Task: estimate the r2SCAN result for FeCuAl2 (space group P4/mmm).
Answer: states at the Fermi level 0.27 per eV per atom

Task: estimate the r2SCAN result for Sc3RuGa3 (space group C2/m, No. 12).
Answer: mean Bader charge (Sc) 1.51 e, mean Bader charge (Ru) -1.52 e and mean Bader charge (Ga) -1.00 e